First-principles data

1. silicon (100) (clean p(2×2) buckled-dimer starting surface, added chlorine coverage 10.2 nm⁻²), one impact of a neutral 35 eV Ar atom, polar angle 0°, aim offset 0.1 Å from the middle of the largest open gap between the top atoms, incoming line 0.29 Å from Cl (1.1 Å below top) and 0.60 Å from Si (3.0 Å below top), 0 K substrate, depths below the host's highest atom, negative above it: r²SCAN molecular dynamics (remark: one trajectory, not a mean) E$_{kin}$,proj(t = 1 fs) 35.01 eV, E$_{kin}$,proj(t = 6 fs) 34.92 eV, E$_{kin}$,proj(t = 11 fs) 33.82 eV, E$_{kin}$,proj(t = 16.3 fs) 26.68 eV, E$_{kin}$,proj(t = 21.5 fs) 9.92 eV, E$_{kin}$,proj(t = 24.8 fs) 3.28 eV
2. reconstructed β-Si$_3$N$_4$(0001) without any termination, one impact of a neutral 25 eV Cl atom, target at 0 K, bombarded at normal incidence, line of incidence 1.78 Å from N (0.8 Å below the surface) and 0.46 Å from Si (1.9 Å below), depth zero at the highest host atom, negative on the vacuum side: r²SCAN molecular dynamics (remark: one trajectory, not a mean) E$_{kin}$,proj(t = 40.2 fs) 1.95 eV, E$_{kin}$,proj(t = 57.7 fs) 2.76 eV, E$_{kin}$,proj(t = 140.1 fs) 2.64 eV, E$_{kin}$,proj(t = 293.2 fs) 0.38 eV, E$_{kin}$,proj(t = 461.6 fs) 0.49 eV, E$_{kin}$,proj(t = 632.8 fs) 0.33 eV
3. free-standing single-layer graphene, one impact of a neutral 50 eV Ar atom, perpendicular impact on a slab at 0 K, lateral offsets of 0.76 and 0.86 Å from two uppermost C atoms, depth positive below the highest host atom and negative above: r²SCAN molecular dynamics (remark: one trajectory, not a mean) E$_{kin}$,proj(t = 29.4 fs) 6.01 eV, E$_{kin}$,proj(t = 43.2 fs) 4.30 eV, E$_{kin}$,proj(t = 73.1 fs) 3.46 eV, E$_{kin}$,proj(t = 101.5 fs) 5.35 eV, E$_{kin}$,proj(t = 133.1 fs) 8.37 eV, E$_{kin}$,proj(t = 153.3 fs) 8.47 eV
4. rearranged form of amorphous SiO2 with F, one impact of a neutral 50 eV Ar atom, incident at 30° from the normal, on a line that passes 1.24 Å from O 2.6 Å below the top and 1.90 Å from Si 4.0 Å below the top, slab at 0 K, depths below the host's highest atom, negative above it: r²SCAN molecular dynamics (remark: one trajectory, not a mean; a learned potential made the glass) E$_{kin}$,proj(t = 0.8 fs) 50.02 eV, E$_{kin}$,proj(t = 5 fs) 49.99 eV, E$_{kin}$,proj(t = 9.2 fs) 49.79 eV, E$_{kin}$,proj(t = 13.4 fs) 49.40 eV, E$_{kin}$,proj(t = 17.6 fs) 48.99 eV, E$_{kin}$,proj(t = 21.9 fs) 48.03 eV
5. bare TiN(100), one impact of a neutral 35 eV Ar atom, incident along the normal, aimed at a point 0.1 Å from the middle of the widest gap between the top atoms, on a line that passes 1.40 Å from N at the top and 1.58 Å from N at the top, slab at 0 K, depths below the host's highest atom, negative above it: r²SCAN molecular dynamics (remark: one trajectory, not a mean) E$_{kin}$,proj(t = 1 fs) 35.04 eV, E$_{kin}$,proj(t = 6 fs) 35.02 eV, E$_{kin}$,proj(t = 11 fs) 34.74 eV, E$_{kin}$,proj(t = 16.1 fs) 32.91 eV, E$_{kin}$,proj(t = 21.4 fs) 25.80 eV, E$_{kin}$,proj(t = 26.5 fs) 14.38 eV
6. clean Cu(111) surface, one impact of a neutral 25 eV Ne atom, perpendicular impact on a slab at 0 K, lateral offsets of 0.71 and 1.90 Å from two uppermost Cu atoms, depth positive below the highest host atom and negative above: r²SCAN molecular dynamics (remark: the pseudopotentials make the closest collision's repulsion too low; one trajectory, not a mean) E$_{kin}$,proj(t = 0.8 fs) 25.01 eV, E$_{kin}$,proj(t = 5 fs) 24.94 eV, E$_{kin}$,proj(t = 9.3 fs) 24.52 eV, E$_{kin}$,proj(t = 13.6 fs) 21.76 eV, E$_{kin}$,proj(t = 18.7 fs) 7.93 eV, E$_{kin}$,proj(t = 19.9 fs) 6.50 eV
7. hydroxylated monoclinic HfO2(001), with 7.6 bridging OH per nm², after adding 7.6 HF per nm², one impact of a neutral 25 eV Ar atom, incident along the normal, aimed at a point 0.1 Å from the highest Hf atom, on a line that passes 0.70 Å from F at the top and 1.99 Å from H at the top, slab at 0 K, at the moment of the greatest force on the projectile: r²SCAN molecular dynamics (remark: the total energy wasn't well conserved; one trajectory, not a mean) projectile kinetic energy E$_k$ 13.73 eV